{"compound": "CoCuMg14O16", "space_group": "Pmmm", "method": "r2SCAN+U", "B_0 [GPa]": 169}
{"compound": "La4Ag3O4S4", "space_group": "I-42m", "method": "r2SCAN meta-GGA", "B_0 [GPa]": 73}
{"compound": "HgO14P4V2", "space_group": "P-1", "method": "r2SCAN+U", "B_0 [GPa]": 69}
{"compound": "MoNi12Zn3", "space_group": "P4/mmm", "method": "r2SCAN meta-GGA", "B_0 [GPa]": 207}
{"compound": "Hf2O(AsO4)2", "space_group": "C2/m", "method": "r2SCAN meta-GGA", "B_0 [GPa]": 82}
{"compound": "Bi2CaZr", "space_group": "R-3m", "method": "r2SCAN+rVV10", "B_0 [GPa]": 55}
{"compound": "AlCuGeSe4", "space_group": "I-4", "method": "r2SCAN meta-GGA", "B_0 [GPa]": 45}
{"compound": "K4Ni(N3)6·2H2O", "space_group": "P-1", "method": "r2SCAN meta-GGA", "B_0 [GPa]": 24}
{"compound": "Ag3CrS4", "space_group": "I-42m", "method": "r2SCAN meta-GGA", "B_0 [GPa]": 62}
{"compound": "FeO6Sc2Sn", "space_group": "P1", "method": "r2SCAN+U", "B_0 [GPa]": 178}
{"compound": "barium thioaluminate", "space_group": "Cccm", "method": "r2SCAN+rVV10", "B_0 [GPa]": 39}
{"compound": "tin(II) methylphosphonate", "space_group": "P21/c", "method": "r2SCAN+rVV10", "B_0 [GPa]": 18}
{"compound": "ordered AlSb0.5As0.5", "space_group": "P-4m2", "method": "r2SCAN+rVV10", "B_0 [GPa]": 66}
{"compound": "La2Pt4GaAl", "space_group": "P-3m1", "method": "r2SCAN meta-GGA", "B_0 [GPa]": 110}
{"compound": "Sc7Sb2Te2", "space_group": "Imm2", "method": "r2SCAN meta-GGA", "B_0 [GPa]": 72}
{"compound": "AlV4Se8", "space_group": "F-43m", "method": "r2SCAN meta-GGA", "B_0 [GPa]": 68}
{"compound": "CaPSn", "space_group": "P4/nmm", "method": "r2SCAN+rVV10", "B_0 [GPa]": 54}
{"compound": "K4MgO12W3", "space_group": "P-1", "method": "r2SCAN meta-GGA", "B_0 [GPa]": 27}
{"compound": "Ir4PtRh4", "space_group": "I4/mmm", "method": "r2SCAN meta-GGA", "B_0 [GPa]": 324}
{"compound": "Cr8P5", "space_group": "Amm2", "method": "r2SCAN meta-GGA", "B_0 [GPa]": 86}
{"compound": "ordered Li2Se0.5S0.5", "space_group": "P4/mmm", "method": "r2SCAN meta-GGA", "B_0 [GPa]": 39}
{"compound": "BaPt3Au2", "space_group": "P6/mmm", "method": "r2SCAN meta-GGA", "B_0 [GPa]": 138}
{"compound": "Ga3MgRh4Y2", "space_group": "P-4m2", "method": "r2SCAN meta-GGA", "B_0 [GPa]": 123}
{"compound": "AgIr2Mg3Y3", "space_group": "P-62m", "method": "r2SCAN meta-GGA", "B_0 [GPa]": 86}